MnS [I-4m2]; DFT (r2SCAN); maximum local spin moment: 4.127 μB; vs measured: MnS (α, Fm-3m): ordered moment = 5 μB (for Mn, 4.2 K)
rhombohedral TiAl2GaO6 [R3, rhombohedral]; DFT (PBEsol); maximum local spin moment: 0.848 μB; mixing energy relative to TiAl3O6 and TiGa3O6 in the R3 structure: 7.600 meV atom⁻¹